Computed values

[PET-MAD-S 1.6 (machine-learned potential)] Hf2Zr4S3 [P-1]: energy of formation = -1.25 eV per atom
[r2SCAN] RbAuTe [P63/mmc], As_{Te}, substituted fraction x = 1/8: substitution energy = 0.97 eV
[r²SCAN+D3(BJ)] MgHfAs2 [R3m], Se_{As} (site 1 of 2), substituted fraction x = 1/32: substitution energy = -0.83 eV
[r2SCAN] FeCN2 [P63/mmc], (11-20) surface, 7.6 Å film (remark: not the ground state): surface energy = 0.58 J/m²
[HSE06] Ti8PbO9 [R3m], close pair (remark: doubtful: it includes the strain energy of another functional's geometry): interaction energy of the pair (negative for attraction) = 0.005 eV
[vdW-DF2] α-NiMoO4 [C2/m] (remark: doubtful: it includes the strain energy of another functional's geometry): energy of formation = -1.83 eV per atom [lab value: formation enthalpy -251.3 kcal/mol (298 K)]
[PBEsol] In2Ga4N5As [P3], neutral V_{In} (4-fold site), 36-atom simulation cell: net spin moment of the cell = 2.946 μB, largest spin moment on one atom = 0.403 μB
[PBEsol] Hf2TiGe2 [P4/mbm], neutral V_{Hf}, 30-atom simulation cell: density of states within about 0.4 eV of the Fermi level = 0.793 states/eV per atom
[PBEsol] MnFeCo2Ni4 [P4mm], neutral V_{Fe}, 32-atom simulation cell, with respect to the elemental phases: defect formation energy = 2.24 eV
[PBEsol] Rb3MnH5 [I4/mcm] (remark: not the ground state): largest spin moment on one atom = 3.448 μB
[HISS] GdTe2 [P4/nmm], (100)-oriented surface, 8.8 Å slab (remark: doubtful: it includes the strain energy of another functional's geometry): surface energy = 0.42 J/m²
[r2SCAN] VWPd4 [P4/mmm], (110)-oriented surface, 7.7 Å slab: work function = 4.57 eV
[PBEsol+SOC] BaMnAs2O8 [C2/m], (100)-oriented surface, 4.0 Å slab (remark: not the ground state; doubtful: it includes the strain energy of another functional's geometry): surface energy = 1.14 J/m²
[r²SCAN+rVV10] InCrS3 [Cmc21]: mean electron mass = 1.08 electron masses
[PBEsol] Hf4GaGeC2 [P-6m2], (11-20)-oriented surface, 4.9 Å slab: work function = 3.51 eV
[PBEsol] Ti6Co5Ni3Zn2 [Pm]: net moment = 0.05 μB per atom